Simulation summary

* BaSc4Ru2Pb (Cmcm): r²SCAN+rVV10 density 6.36 g/cm³, energy above competing phases 6 meV/atom, cohesive energy 5.02 eV/atom, states at Fermi level 0.46 per eV per atom
* SiTeS (P2_1/c, No. 14): r²SCAN+rVV10 density 3.69 g/cm³, energy above competing phases 17 meV/atom, cohesive energy 3.87 eV/atom
* CaNi3O6 (P6322): r²SCAN+U density 4.45 g/cm³, energy above competing phases 22 meV/atom
* SbB7O12 (P-1): r2SCAN meta-GGA density 2.55 g/cm³, energy above competing phases 37 meV/atom, cohesive energy 6.38 eV/atom
* NaGdI4 (P2/m, No. 10): r2SCAN meta-GGA density 4.54 g/cm³, cohesive energy 3.23 eV/atom
* antiperovskite Mg3AsN (Pm-3m, No. 221): r²SCAN+rVV10 density 3.64 g/cm³, energy above competing phases -49 meV/atom, cohesive energy 3.58 eV/atom
* Ba2Nb7H2O8 (I4/mmm): r2SCAN meta-GGA density 6.46 g/cm³, energy above competing phases 136 meV/atom, cohesive energy 6.08 eV/atom, states at Fermi level 0.26 per eV per atom
* Tb2FeSe4 (Pnma, No. 62): r2SCAN meta-GGA density 5.95 g/cm³, energy above competing phases 60 meV/atom
* ReRuP (Pnma, No. 62): r2SCAN meta-GGA density 13.33 g/cm³, cohesive energy 6.09 eV/atom, states at Fermi level 0.18 per eV per atom
* Bi2Zn2Sb4Te4Se2S5 (P-3m1): r²SCAN+rVV10 density 5.97 g/cm³, cohesive energy 3.03 eV/atom
* HfSiS4 (C2/m, No. 12): r2SCAN meta-GGA density 3.87 g/cm³, energy above competing phases 65 meV/atom, cohesive energy 5.02 eV/atom
* KLiY2Ge2S6 (R-3, No. 148): r²SCAN+rVV10 density 3.20 g/cm³, energy above competing phases 146 meV/atom, cohesive energy 4.58 eV/atom
* Bi4Si3S12 (I-43d): r²SCAN+rVV10 density 4.65 g/cm³, cohesive energy 3.68 eV/atom
* MgAu2HfO4 (P2/m, No. 10): r2SCAN meta-GGA density 10.11 g/cm³, energy above competing phases 76 meV/atom, cohesive energy 5.42 eV/atom
* Rb4CaCl6 (R-3c): r²SCAN+rVV10 density 2.82 g/cm³, energy above competing phases -8 meV/atom, cohesive energy 3.67 eV/atom
* TlCa2NbO6 (P2_1/c, No. 14): GGA-PBEsol density 6.12 g/cm³, energy above competing phases 24 meV/atom
* Sr4Ti3GeO12 (P4/m, No. 83): HSEsol density 5.57 g/cm³, energy above competing phases 2 meV/atom
* YSc3Hf5Ge8Se24 (Cm, No. 8): r²SCAN+D4 density 5.78 g/cm³, states at Fermi level 0.153 per eV per atom
* MnAl2Ge (Cmcm): r2SCAN meta-GGA density 5.06 g/cm³, energy above competing phases 103 meV/atom, cohesive energy 3.67 eV/atom, states at Fermi level 0.15 per eV per atom
* OsSbP (P2_1/c, No. 14): r2SCAN meta-GGA density 10.52 g/cm³, energy above competing phases 78 meV/atom, cohesive energy 4.91 eV/atom
* InRhS3 (R3m): optB88-vdW density 4.89 g/cm³, energy above competing phases 90 meV/atom
* Sc2Nb3Si4 (P41212): r2SCAN meta-GGA density 5.28 g/cm³, energy above competing phases -86 meV/atom, cohesive energy 5.99 eV/atom, states at Fermi level 0.34 per eV per atom
* beryllium molybdate (I-4, No. 82): r²SCAN+rVV10 density 2.76 g/cm³, energy above competing phases 58 meV/atom, cohesive energy 5.89 eV/atom
* Ba35GdSnGe15O4 (Pm): r2SCAN meta-GGA density 5.11 g/cm³, energy above competing phases 56 meV/atom, cohesive energy 3.57 eV/atom, states at Fermi level 0.04 per eV per atom
* AlBPN (R3m, No. 160): r²SCAN+rVV10 density 3.00 g/cm³, energy above competing phases 186 meV/atom, cohesive energy 5.50 eV/atom
* Fe15Co12Cu2Ga3 (P-4m2, No. 115): r2SCAN meta-GGA density 8.35 g/cm³, energy above competing phases 33 meV/atom, cohesive energy 4.64 eV/atom, states at Fermi level 0.40 per eV per atom
* YTi5Pt5AuSnGe5 (Pmm2, No. 25): r2SCAN meta-GGA density 9.78 g/cm³, energy above competing phases 73 meV/atom, cohesive energy 5.46 eV/atom
* Tl2TeO6 (P321): r2SCAN meta-GGA density 8.68 g/cm³, energy above competing phases -48 meV/atom, cohesive energy 3.56 eV/atom
* V2Si2O8(OH)2·H2O (P-1, No. 2): r²SCAN+U+rVV10 density 2.56 g/cm³, energy above competing phases 77 meV/atom
* Ba7Ga2Bi (Cmc21): r²SCAN+rVV10 density 4.70 g/cm³, energy above competing phases 42 meV/atom, cohesive energy 2.89 eV/atom, states at Fermi level 0.35 per eV per atom
* Ta2VCo3 (P63/mmc): r2SCAN meta-GGA density 12.61 g/cm³, cohesive energy 5.98 eV/atom, states at Fermi level 0.865 per eV per atom
* Pd2Cu9Au2Zn3Sb2 (P4mm, No. 99): r2SCAN meta-GGA density 10.33 g/cm³, energy above competing phases 51 meV/atom, cohesive energy 3.43 eV/atom, states at Fermi level 0.30 per eV per atom